{"compound": "Ca4MgSi2N6", "space_group": "#70", "method": "r2SCAN meta-GGA", "electronic permittivity": 4.69, "ionic permittivity": 20.2, "refractive index": 2.17, "birefringence": 0.024, "reflectance below the gap": 0.136, "electronic polarisability [Å³ per formula unit]": 23.1}
{"compound": "tin dioxide", "space_group": "#60", "system": "at 300 K", "method": "r2SCAN meta-GGA", "median free path (heat carriers) [nm]": 110, "median speed (heat carriers) [km/s]": 3.2, "median lifetime (heat carriers) [ps]": 29}
{"compound": "Zn2WMoN4", "space_group": "#187", "method": "r2SCAN meta-GGA", "strongest infrared line [cm-1]": 524, "strongest infrared line's intensity [km/mol]": 1725, "total infrared intensity [km/mol]": 4770, "highest polar longitudinal frequency [cm-1]": 737}
{"compound": "Ag2MgP2S6", "space_group": "#15", "method": "r2SCAN meta-GGA", "strongest infrared line [cm-1]": 554, "strongest infrared line's intensity [km/mol]": 844, "total infrared intensity [km/mol]": 3078, "highest polar longitudinal frequency [cm-1]": 582}
{"compound": "barium diselenide", "space_group": "#15", "method": "r²SCAN+rVV10", "highest phonon frequency [cm-1]": 253, "mean phonon frequency [cm-1]": 107, "Debye temperature of the mean phonon frequency [K]": 206, "widest phonon gap [cm-1]": 76, "zero point energy [meV/atom]": 20.0, "isochoric specific heat at 298 K [J/(g K)]": 0.246}
{"compound": "CaGa4O7", "space_group": "C2/c", "system": "at 600 K", "method": "r2SCAN meta-GGA", "frequency below which heat is carried in 100 nm grains (50%) [cm-1]": 71, "frequency below which heat is carried in 100 nm grains (90%) [cm-1]": 230}
{"compound": "strontium dialuminate", "space_group": "#31", "system": "at 300 K", "method": "r2SCAN meta-GGA", "median speed (heat carriers along the worst direction) [km/s]": 1.2, "median lifetime (heat carriers along the worst direction) [ps]": 1.1}
{"compound": "Li2CoSnS4", "space_group": "Pc", "method": "HSE06 hybrid DFT", "electronic permittivity": 4.74, "refractive index": 2.18, "birefringence": 0.054, "reflectance below the gap": 0.137, "electronic polarisability [Å³ per formula unit]": 22.5}
{"compound": "HfZrO4", "space_group": "I41md", "method": "r2SCAN meta-GGA", "static dielectric constant": 74, "observed": "Hf0.5Zr0.5O2 (alloy, mixed orthorhombic/tetragonal): static permittivity = 61 (298 K, 10 nm ALD film, oxygen-deficient (0.1 s ozone dose), 1 kHz, zero bias, small-signal capacitance)"}
{"compound": "BeSiAsP", "space_group": "#24", "system": "at 600 K", "method": "r2SCAN meta-GGA", "median free path (heat carriers) [nm]": 270, "median speed (heat carriers) [km/s]": 3.8, "median lifetime (heat carriers) [ps]": 67}
{"compound": "L12 hafnium trialuminide", "method": "r2SCAN meta-GGA", "vibrational free energy (50 K) [meV/atom]": 42, "vibrational free energy (100 K) [meV/atom]": 40, "vibrational free energy (200 K) [meV/atom]": 27, "vibrational free energy (298 K) [meV/atom]": 5, "vibrational free energy (600 K) [meV/atom]": -105, "vibrational free energy (1000 K) [meV/atom]": -310}
{"compound": "ScNbNi2Sn2", "space_group": "#160", "system": "electrons in the conduction band", "method": "r²SCAN + spin-orbit coupling", "remark": "The undoped crystal's own electrons and holes change the coefficient by 10 μV/K or more up to 10¹⁹ per cm³ at 600 K and up to 10²⁰ at 900 K, and the second set's often at heavier doping and lower temperature too. Those values hang on the gap, and on giving electrons and holes the same relaxation time. HSE06 gives these bands a gap of 0.60 eV", "Seebeck coefficient at 600 K (doping 1e+18 per cm³) [μV/K]": -285, "Seebeck coefficient at 600 K (doping 1e+19 per cm³) [μV/K]": -468, "Seebeck coefficient at 600 K (doping 1e+20 per cm³) [μV/K]": -306, "Seebeck coefficient at 600 K (doping 1e+21 per cm³) [μV/K]": -123}
{"compound": "Mg2TiTa2N6", "space_group": "#12", "method": "r²SCAN + spin-orbit coupling", "remark": "The undoped crystal's own electrons and holes change the coefficient by 10 μV/K or more up to 10¹⁸ per cm³ at 900 K, and the second set's often at heavier doping and lower temperature too. Those values hang on the gap, and on giving electrons and holes the same relaxation time. r2SCAN usually makes a gap too narrow. HSE06 gives these bands a gap of 1.65 eV", "undoped conductivity over relaxation time (best conducting, 600 K) [×10¹⁸ per Ω m s]": 0.00034, "undoped conductivity over relaxation time (best conducting, 900 K) [×10¹⁸ per Ω m s]": 0.021, "undoped conductivity over relaxation time (second, 600 K) [×10¹⁸ per Ω m s]": 0.00028, "undoped conductivity over relaxation time (second, 900 K) [×10¹⁸ per Ω m s]": 0.018, "undoped conductivity over relaxation time (third, 600 K) [×10¹⁸ per Ω m s]": 0.00011, "undoped conductivity over relaxation time (third, 900 K) [×10¹⁸ per Ω m s]": 0.0088}
{"compound": "strontium hydride bromide", "space_group": "#129", "system": "electrons in the conduction band", "method": "HSE06 + spin-orbit coupling", "highest power factor over relaxation time (300 K) [×10¹⁰ W/(m K² s)]": 5.5, "highest power factor over relaxation time (600 K) [×10¹⁰ W/(m K² s)]": 19, "highest power factor over relaxation time (900 K) [×10¹⁰ W/(m K² s)]": 39}
{"compound": "DySI", "space_group": "#59", "system": "at 300 K", "method": "r²SCAN+rVV10", "frequency below which heat is carried in 100 nm grains (50%) [cm-1]": 62, "frequency below which heat is carried in 100 nm grains (90%) [cm-1]": 238}
{"compound": "YIr4B4", "space_group": "#86", "method": "HSE06 + spin-orbit coupling", "undoped Seebeck coefficient with scattering by density of states (300 K) [μV/K]": -6, "undoped Seebeck coefficient with scattering by density of states (600 K) [μV/K]": -3, "undoped Seebeck coefficient with scattering by density of states (900 K) [μV/K]": 0}
{"compound": "Zn3BeTe4", "space_group": "#121", "method": "r²SCAN+rVV10", "rms displacement at 298 K (Zn, c) [Å]": 0.115, "rms displacement at 298 K (Zn, perpendicular to c) [Å]": 0.115, "rms displacement at 298 K (Be, c) [Å]": 0.110, "rms displacement at 298 K (Be, perpendicular to c) [Å]": 0.112, "rms displacement at 298 K (Te, c) [Å]": 0.096, "rms displacement at 298 K (Te, perpendicular to c) [Å]": 0.097}
{"compound": "BaZn3Sn4O12", "space_group": "#204", "system": "at 300 K", "method": "r2SCAN meta-GGA", "frequency below which heat is carried in 100 nm grains (50%) [cm-1]": 95, "frequency below which heat is carried in 100 nm grains (90%) [cm-1]": 245}
{"compound": "Sr5Al2As6", "space_group": "#55", "method": "r²SCAN+rVV10 and r²SCAN", "mean longitudinal polar phonon [meV]": 24}
{"compound": "YSO", "space_group": "#62", "method": "r2SCAN meta-GGA", "rms displacement along one axis at 298 K (Y) [Å]": 0.064, "rms displacement along one axis at 298 K (Si) [Å]": 0.079, "rms displacement along one axis at 298 K (O) [Å]": 0.076}
{"compound": "TbAgSe2", "space_group": "I41md", "method": "HSE06 hybrid DFT", "undoped conductivity over relaxation time (a, 900 K) [×10¹⁸ per Ω m s]": 0.0011, "undoped conductivity over relaxation time (c, 900 K) [×10¹⁸ per Ω m s]": 0.00078}
{"compound": "C4H6FKN2O6S", "space_group": "#2", "system": "p-type conduction", "method": "r²SCAN + spin-orbit coupling", "remark": "The holes are so heavy that they may hop rather than move in bands, which the calculation assumes", "Seebeck coefficient at 300 K (doping 1e+18 per cm³) [μV/K]": 737, "Seebeck coefficient at 300 K (doping 1e+19 per cm³) [μV/K]": 538, "Seebeck coefficient at 300 K (doping 1e+20 per cm³) [μV/K]": 339, "Seebeck coefficient at 300 K (doping 1e+21 per cm³) [μV/K]": 132}
{"compound": "ordered MgSe0.75S0.25", "space_group": "#221", "system": "electrons in the conduction band", "method": "HSE06 + spin-orbit coupling", "highest power factor over relaxation time (with a coefficient of at least 100 microvolt per K, 300 K) [×10¹⁰ W/(m K² s)]": 2.4, "highest power factor over relaxation time (with a coefficient of at least 100 microvolt per K, 600 K) [×10¹⁰ W/(m K² s)]": 16}
{"compound": "HfTi2Ni4As4", "space_group": "#6", "method": "r²SCAN + spin-orbit coupling", "remark": "The undoped crystal's own electrons and holes change the coefficient by 10 μV/K or more up to 10²⁰ per cm³ at 300 K, up to 10²¹ at 600 K and up to 10²¹ at 900 K, and the second set's often at heavier doping and lower temperature too. Those values, of which some even have their sign reversed, hang on the overlap, and on giving electrons and holes the same relaxation time. r2SCAN can close a real gap. HSE06 gives these bands no gap", "undoped Seebeck coefficient (300 K) [μV/K]": -4, "undoped Seebeck coefficient (600 K) [μV/K]": -2, "undoped Seebeck coefficient (900 K) [μV/K]": -1}